DFT results

PBE0 run on RbScTi2O6 (space group R-3) finished: volume = 16 Å³ per atom